r2SCAN run on a-In–Ga–Zn–O with cation ratio In:Ga:Zn = 4:1:1, Zn atom (bonded to 4 O; 3.67 Å from the defect) at an O vacancy holding one H (charge -1; as H on metal; the missing O was bonded to 3 In; nearest metals In at 2.0 Å, In at 2.1 Å, In at 2.3 Å, In at 3.1 Å and In at 3.3 Å) (remark: such values missed their lab check; a learned potential made the glass; metals trap two of the electrons, and in HSE06 such forms are almost never as stable as charge +1; includes a lasting rearrangement of the glass) finished: quadrupole coupling C_Q of ⁶⁷Zn = 26.8 MHz, field-gradient asymmetry η = 0.68
ωB97X-D3(BJ) run on gaseous P(NH2)(NHtBu)2⁺, doublet, cation of: aminobis(tert-butylamino)phosphine finished: shortest P-N distance (center to ligand) = 1.634 Å, longest P-N distance (center to ligand) = 1.646 Å, smallest N-P-N angle = 107 degrees, largest N-P-N angle = 109 degrees
LDA on r2SCAN+rVV10 geometries run on a shorted capacitor of wurtzite Al0.86Sc0.14N (0001) between N-ended VN(111) electrodes, 8 cation planes thick, ordered alloy with zigzag chains of the rarer cation, rock-salt VN strained to fit the film, abrupt single-domain model (remark: the same calculation in HSE06 missed its lab check; an electrode reconstructed) finished: electron barrier (interface that the polarization points away from) = 2.36 eV, electron barrier (interface that the polarization points toward) = 2.50 eV, hole barrier (interface that the polarization points away from) = 0.98 eV, hole barrier (interface that the polarization points toward) = 0.84 eV
r2SCAN + harmonic transition-state theory run on silicon dangling bond back-bonded to three silicon atoms near the interface of HfSiO4 with Si(001), 0.6 Å into the Si from interface 1, the upper (001) face of Si against HfSiO4, total charge +1, reaction: Si-H + H in a bond of the channel → bare Si + H2 (remark: one path at one site in one model; the H2 is bound to the site; only H's modes are counted; no tunnelling; the same calculation in HSE06 missed its lab check) finished: kinetic isotope effect on the reverse rate, hydrogen over deuterium (at 125 °C) = 2.3, kinetic isotope effect on the reverse rate, hydrogen over deuterium (at 400 °C) = 2.0
r2SCAN run on Ga2O3 in the amorphous phase, O atom (bonded to 3 Ga; 3.80 Å from the defect) at an O vacancy holding two H (charge 0; as two H on metals; the missing O was bonded to 3 Ga; nearest metals Ga at 1.6 Å, Ga at 2.0 Å, Ga at 2.1 Å, Ga at 3.0 Å and Ga at 3.6 Å) (remark: such values missed their lab check; a learned potential made the glass) finished: quadrupole coupling C_Q of ¹⁷O = 5.34 MHz, field-gradient asymmetry η = 0.74
ωB97M-V//ωB97X-D3(BJ) run on gaseous NbCl4(OtBu), name: (tert-butoxo)tetrachloroniobium (remark: not checked against measurements; the ion is at best metastable) finished: adiabatic ionization energy = 9.45 eV
LAK on r2SCAN geometries run on amorphous Ga-Zn oxide (Ga:Zn = 1:1), O atom (of a hydroxyl; neighbours Ga at 1.87 Å (which has 4 O), Zn at 2.04 Å (4 O); H at 0.967 Å; 0.97 Å from the defect) at an O vacancy holding two H (charge +2; as one H on metal and a hydroxyl; the missing O was bonded to 2 Ga and 1 Zn; nearest metals Zn at 1.7 Å, Ga at 1.8 Å, Ga at 3.0 Å, Ga at 3.1 Å and Ga at 3.6 Å) (remark: such values missed their lab check; a learned potential made the glass; includes a lasting rearrangement of the glass; the sign means little, as η is near 1) finished: quadrupole coupling C_Q of ¹⁷O = 6.93 MHz, field-gradient asymmetry η = 0.95
r2SCAN ΔSCF on r2SCAN+rVV10 geometries run on pristine α-Al2O3(1-102), surface Al atom (bonded to 5 O, and to Cl of the adsorbate; level with the adsorbate-free surface's top heavy atom) beside reacted SiMe3Cl (split into C3H9Si (on O) and Cl (on Al)), surface coverage 0.82 nm⁻² (remark: its lab check passed, but had no case like this; its calibration, in a metal, may not carry over; other products may be lower) finished: core-level Al 2p3/2 binding energy (from the vacuum level of the adsorbate-free surface, calibrated to one measured line) = 79.12 eV